* FeSi-type RuSi [P2_13], substitutional Re on the Ru site, substitution level 1/16: r2SCAN+D3(BJ) substitution energy 0.94 eV
* CoPt6In [Pmmm]: DFT-r2SCAN DOS near E_F (about ±0.4 eV) 0.750 states/eV per atom, largest on-site spin moment 2.381 Bohr magnetons
* Hf2ZrCN2 [Immm], (010) facet, 11.4 Å slab: DFT-HSE06 calculated VBM–CBM gap 0.00 eV
* Ta5WRu4 [P4/mmm], (110) facet, 6.8 Å slab: DFT-HSE06 DOS near E_F (about ±0.2 eV) 0.502 states/eV per atom
* NiCuAl2 [R3m]: EAM (force field) (remark: doubtful: it relaxed to a cell whose proportions differ from the given one's by over 8%) single-crystal elastic constant C44 30.78 GPa, Hill-averaged Poisson ratio 0.336, speed of sound (longitudinal, polycrystalline) 4.826 km s⁻¹, shear sound speed (polycrystalline) 2.401 km s⁻¹, Debye temperature Θ_D from the average sound velocity 331.9 K
* Zr3RhCo2Ga3, (10-10) slab, thickness t ≈ 12 Å (ordered-cell indices), Mn substitution at the outermost Co sites: DFT-r2SCAN spin polarization near the Fermi level 8.83 %
* Hf5S8Se2 [C2/m], sheet, 1 layer: r2SCAN+rVV10 formation enthalpy -1.74 eV atom⁻¹
* 4H-Ge, substitutional Te (site 2 of 2), substitution level 1/72: DFT-r2SCAN (remark: doubtful) substitution energy 1.58 eV
* Mo4Cr5 [I4/mmm], neutral missing Cr atom (8-fold site), supercell of 27 atoms: SG4 DOS near E_F (about ±0.4 eV) 0.798 states/eV per atom
* Ta3Nb3As2P4 [Imm2]: DFT-PBEsol DOS near E_F (about ±0.4 eV) 0.210 states/eV per atom
* AgBSe2 [P-1], isolated sheet, 1 monolayer: DFT (LDA) valence band maximum below the vacuum level 5.84 eV
* Co6BSn2 [Fm-3m]: DFT-PBEsol bulk modulus 201 GPa
* Rb2MnHgCl6 [Fm-3m], (100) facet, 7.2 Å slab: HISS (remark: not the ground state; doubtful: the run may have ended in a false, metastable or unconverged electronic or spin state) calculated VBM–CBM gap 1.05 eV
* Sc4RhZnGa2 [R-3m], neutral antisite Zn on the Ga sublattice, supercell of 32 atoms: DFT-HSE06 DOS near E_F (about ±0.4 eV) 0.389 states/eV per atom
* V2Ru3 [I4/mmm], neutral missing vanadium atom, supercell of 25 atoms: optB88-vdW DOS near E_F (about ±0.4 eV) 0.859 states/eV per atom
* Ba2AuO2I [R-3m], (11-20) surface, 10.8 Å film: DFT-PBEsol valence band maximum below the vacuum level 3.80 eV
* NiS2 [P2_1/c], isolated sheet, 2 monolayers: DFT-HSE06 valence band maximum below the vacuum level 5.94 eV
* Re3As7 [Im-3m], Sb substituting for As (next to 1 As and 3 Re), 1 in 28: OFR2 DOS near E_F (about ±0.4 eV) 0.471 states/eV per atom
* ordered Mg0.5Cd0.25Hg0.25Se [Cm]: N12 electron effective mass m* 0.12 m_e
* ordered In0.25Ga0.75Se [Cm]: rVV10 formation enthalpy -0.52 eV atom⁻¹
* Rb4OBr2 [I4/mmm], (100) surface, 8.1 Å film: SevenNet-0 (machine-learned potential) surface energy γ 0.15 J/m²
* LaYAuSi3 [Fmmm], substitutional Zn on the Au site, substitution level 1/4: HISS DOS near E_F (about ±0.4 eV) 0.265 states/eV per atom
* Rb2KAt3 [P-3m1]: DFT-r2SCAN hole effective mass (harmonic mean over directions) 0.983 m_e
* NbW3 [Fm-3m], (110) facet, 9.0 Å slab: DFT-HSE06 (remark: doubtful: it includes the strain energy of another functional's geometry) surface energy γ 3.45 J/m²
* IrRh3Cu3 [P6_3/m]: DFT-PBEsol DOS near E_F (about ±0.4 eV) 1.028 states/eV per atom
* CaPd7 [Fm-3m]: AM05 DOS near E_F (about ±0.4 eV) 1.188 states/eV per atom
* MgRh2Si [Fm-3m], (110) facet, 8.4 Å slab: DFT-r2SCAN ⟨d_NN⟩ 2.510 Å, film thickness measured between the outermost atomic centers 7.219 Å, minimum distance between any two atoms 2.461 Å
* La2SbSe [R-3m]: DFT-PBEsol formation enthalpy -1.64 eV atom⁻¹
* RhCo [P-3m1], (10-10) surface, 11.3 Å film: DFT-PBEsol magnetic moment per atom 0.88 μ_B/atom
* SrZn2Ge2 [P4/nmm]: MS-B86bl (remark: doubtful: it includes the strain energy of another functional's geometry) formation enthalpy -0.37 eV atom⁻¹
* CoFe3Ni8 [Fmmm]: DFT-HSE06 DOS near E_F (about ±0.4 eV) 0.288 states/eV per atom, spin polarization near the Fermi level -24.14 %, largest on-site spin moment 3.412 Bohr magnetons
* HfO2 [Pbcn]: HSE06+BSE E_B of the lowest-lying direct exciton 0.635 eV, photon energy of the first optically allowed exciton resonance 5.794 eV, reflectance at 589 nm 12.63 %, 589 nm refractive index 2.102 [expt.: HfO2 (phase not stated): refractive index = 1.95 (infrared)]